First-principles data

According to r²SCAN+D3(BJ)-ATM, a Na atom occupying a Ba lattice site (Na_Ba) (8-fold site) in Sn2Ba3O7 [P2/m] (1 out of 6) has a calculated widest gap near the Fermi level of 2.430 eV and a calculated gap between filled and empty levels of 0.000 eV.
According to r²SCAN, InPt3La2Ge4 [P-4m2] has a lattice constant a of 4.372 Å and a lattice constant c of 10.60 Å.